| Compound | Symmetry | System | Theory | E_strain [meV atom⁻¹] | Tension-positive uniaxial stress [GPa] |
|---|---|---|---|---|---|
| tetragonal Hf2GeSiO8 | I-4 | +1.5% uniaxial strain along [100] | MACE-MPA-0 (machine-learned potential) | 2.209 | 4.613 |